DFT results

compound, space group, system, method, remark, result
β-Si3N4, P63/m, "C on N's site next to interstitial H, on the N site with 3 Si neighbours at a mean 1.73 Å, net spin 0 μB at charge +2 and 1 μB at charge +1, in a metastable form at charge +1", HSE, "a lower electronic state was found; one charge is never the lowest (negative U); the pair isn't bound at some charges; one vibration describes it poorly; such barriers missed their lab check, and real ones can be far lower", "classical electron capture barrier at charge +2 from the configuration coordinate diagram 2.31 eV; ΔEb for hole capture, q = +1 (classical, from potential energy curves along the configuration coordinate) 0.41 eV"
4H-SiC, P63mc, "Cl on C's site next to a vacancy of Si, on the hexagonal site of C and the quasi-cubic site of Si, net spin 1 μB at charge 0 and 0 μB at charge -1", HISS, "such barriers missed their lab check, and real ones can be far lower", "classical electron capture barrier at charge 0 from the configuration coordinate diagram 0.45 eV; non-radiative electron-capture barrier by Marcus theory, starting from charge state 0 0.45 eV; Marcus barrier for hole capture in charge state -1 1.80 eV"
baddeleyite-type hafnium(IV) oxide, -, "Sn atom occupying a Hf lattice site adjacent to a Ta atom occupying a Hf lattice site (SnHf–TaHf), net spin 1 μB at charge -2 and 2 μB at charge -3", HISS, "the pair isn't bound at some charges; such barriers missed their lab check, and real ones can be far lower", "classical electron capture barrier at charge -2 from the configuration coordinate diagram 0.09 eV; non-radiative electron-capture barrier by Marcus theory, starting from charge state -2 0.09 eV"
indium gallium zinc oxide (InGaZnO4), P2/m, "Mg atom occupying a Zn lattice site adjacent to interstitial F (Mg_Zn–F_i), with its cations ordered, net spin 1 μB at charge 0 and 0 μB at charge -1", DD-r2SCAN, "the same atoms are lower as another defect; the carrier changes its orbital on the way; from an extrapolated curve; such barriers missed their lab check, and real ones can be far lower", "ΔEb for hole capture, q = -1 (classical, from potential energy curves along the configuration coordinate) 0.02 eV"